Computed values

LDA run on GeSi2 [P3m1], (11-20) facet, 3.9 Å film with H-terminated surfaces (remark: doubtful: it includes the strain energy of another functional's geometry) finished: surface formation energy with respect to the bulk and H2 molecules = 0.138 J/m2
PBE run on NiAs-type CrSb [P63/mmc], (11-20) surface, 3.9 Å film finished: magnetic moment per atom = 1.50 μB per atom